HSE06 run on an O vacancy near the interface of amorphous SiO2 on β-Ga2O3(-201), 4.2 Å into the amorphous SiO2 from interface 2, at a site bonded to 2 Si (remark: one site in one model) finished: total spin magnetization in charge state 0 = 0.00 μB, d_min(Si–Si) across the vacancy, q = 0 = 2.55 Å